Simulation summary

Task: estimate the DFT (PBE) result for ZrSiS [Cmme] (under +1.6% of biaxial strain in the (110) plane).
Answer: computed gap between filled and empty levels 0.000 eV